Simulation summary

[r²SCAN] HfTe3Se [Ama2]: incompressibility = 32 GPa
[MACE-MPA-0 (machine-learned potential)] B4 Fe1 Pd3 [Pmm2]: incompressibility = 219 GPa
[GFN1-xTB (tight binding)] Be4 Se5 Zn1 [I-4m2]: incompressibility = 77 GPa
[LDA] SnPb2S3 [P-3m1]: incompressibility = 64 GPa
[PBEsol] Ag1 In4 Ni2 [R-3m]: incompressibility = 86 GPa
[PET-OMat-S (machine-learned potential)] Au5 Co1 [C2/m]: incompressibility = 134 GPa
[MACE-MPA-0 (machine-learned potential)] Ag5 Ni1 Pt4 [Pmmm]: incompressibility = 133 GPa
[SevenNet-0 (machine-learned potential)] Ag2 Hg1 S1 Si1 Te3 [Cm]: incompressibility = 20 GPa
[PET-OMat-S (machine-learned potential)] Ag1 Ga3 Y2 Zn4 [P-4m2]: incompressibility = 74 GPa
[r2SCAN+D3(BJ)] P4 Ti1 [Cmmm]: incompressibility = 113 GPa
[PBEsol] Ge1 La2 Ru4 Sb3 [P-4m2]: incompressibility = 140 GPa
[PET-OMAD-S (machine-learned potential)] C4 Ta3 Zr1 [C2/m]: incompressibility = 284 GPa
[SevenNet-0 (machine-learned potential)] Al2 Lu1 Mg3 N3 O3 [C2/m]: incompressibility = 160 GPa
[PET-OMat-S (machine-learned potential)] Ag1 Cu1 Hg1 Se2 Si1 Te2 [C2]: incompressibility = 45 GPa
[MACE-MPA-0 (machine-learned potential)] Cr1 Ir3 Rh2 [Amm2]: incompressibility = 314 GPa
[PET-OMat-S (machine-learned potential)] PbSnMg2Se4 [R3m]: incompressibility = 52 GPa